With DFT (LDA), we obtain for a PtNiGe2(010) slab [P21/m] (t_film = 3.6 Å) a D(E) averaged from about 0.2 eV below to about 0.2 eV above E_F of 0.521 states/eV per atom. Calculations on a Hf3Ge2(100) slab [P4/mbm] (t_film = 7.1 Å) with DFT-PBE yield a D(E) averaged from about 0.2 eV below to about 0.2 eV above E_F of 1.052 states/eV per atom. With PBE+D3(BJ), we obtain for GeSiC [Imm2] a D(E) averaged from about 0.2 eV below to about 0.2 eV above E_F of 0.045 states/eV per atom. Calculations on a (100)-oriented surface of umangite (Cu3Se2) (t_film = 12.5 Å) with DFT-r2SCAN yield a D(E) averaged from about 0.2 eV below to about 0.2 eV above E_F of 0.681 states/eV per atom. With SCC-DFTB (tight binding), we obtain for a 3C-Ag(111) slab (t_film = 14.4 Å) a D(E) averaged from about 0.2 eV below to about 0.2 eV above E_F of 0.349 states/eV per atom. Calculations on a nanosheet of ZnGe2SiTe2 [R3m] (2 ML) with DFT (LDA) yield a D(E) averaged from about 0.2 eV below to about 0.2 eV above E_F of 0.276 states/eV per atom. With AM05, we obtain for a rock-salt CdSe(001) slab (t_film = 17.0 Å) (remark: doubtful) a D(E) averaged from about 0.2 eV below to about 0.2 eV above E_F of 0.167 states/eV per atom. Calculations on a Fe2RhCo(110) slab [P4/mmm] (t_film = 8.2 Å) with PW91 yield a D(E) averaged from about 0.2 eV below to about 0.2 eV above E_F of 0.690 states/eV per atom, a spin polarization near the Fermi level of -55.56 % and a maximum spin magnetic moment on a single atom of 3.078 Bohr magnetons.